Computed values

Calculations on a vacancy of In in zinc-blende InP (space group F-43m) (charge -1, spin 1, about C2v symmetry, nucleus: P with 4 In at 2.56 to 2.57 Å, 4.09 Å from the atom with the most spin, mean of 4 alike) with HSE (remark: a lower, rearranged state exists; the ground state is unsure; the isotropic part lacks core polarization) yield a ³¹P Fermi contact hyperfine constant of 16.1 MHz and a ³¹P anisotropic hyperfine coupling constant b (A∥ = a + 2b) of 7.78 MHz. With r2SCAN on HSE06 geometries, we obtain for interstitial H in zinc-blende GaP (space group F-43m) (charge 0, spin 1/2, about C3v symmetry, nucleus: P with 1 H at 1.50 Å and 4 Ga at 2.38 to 2.63 Å, 2.63 Å from the atom with the most spin) (remark: this charge is never the stable one; the isotropic part lacks core polarization) a ³¹P Fermi contact hyperfine constant of 143 MHz and a ³¹P anisotropic hyperfine coupling constant b (A∥ = a + 2b) of -16.3 MHz. With HSE, we obtain for the vacancy-phosphorus pair (Va_Si–P_Si) in 4H-silicon carbide (4H polytype, charge 0, spin 3/2, on the hexagonal site of Si and the quasi-cubic site of Si, about Cs symmetry, nucleus: P with 4 C at 1.75 to 1.84 Å, part of the defect, 4.91 Å from the atom with the most spin) (remark: the isotropic part lacks core polarization) a ³¹P Fermi contact hyperfine constant of -14.4 MHz and a ³¹P anisotropic hyperfine coupling constant b (A∥ = a + 2b) of -0.39 MHz. With HSE, we obtain for the oxygen-phosphorus pair (Oᵢ–P_Si) in beta-silicon nitride (charge 0, spin 1/2, about Cs symmetry, nucleus: P with 1 O at 1.49 Å and 3 N at 1.66 to 1.69 Å, part of the defect, 3.0 Å from the atom with the most spin) (remark: the isotropic part lacks core polarization) a ³¹P Fermi contact hyperfine constant of -0.92 MHz and a ³¹P anisotropic hyperfine coupling constant b (A∥ = a + 2b) of 0.87 MHz. Calculations on the vacancy-phosphorus pair (Va_Si–P_Ge) in zinc-blende Si₀.₅Ge₀.₅ (space group #216) (an ordered alloy, charge 0, spin 1/2, about Cs symmetry, nucleus: P with 3 Si at 2.30 Å, part of the defect, 3.86 Å from the atom with the most spin) with DD-PBE0 on HSE06 geometries (remark: the isotropic part lacks core polarization) yield a ³¹P Fermi contact hyperfine constant of 15.1 MHz and a ³¹P anisotropic hyperfine coupling constant b (A∥ = a + 2b) of 1.91 MHz. With PBEsol on HSE06 geometries, we obtain for the phosphorus-gallium pair (P_Si–Ga_Si) in quartz (silicon dioxide) (space group #154) (charge -1, spin 1/2, about C1 symmetry, nucleus: P with 4 O at 1.54 to 1.70 Å, part of the defect and with the most spin) (remark: this charge is never the stable one; the isotropic part lacks core polarization; in a test radical the isotropic part was over 25% off the all-electron value) a ³¹P Fermi contact hyperfine constant of 2985 MHz and a ³¹P anisotropic hyperfine coupling constant b (A∥ = a + 2b) of 122 MHz.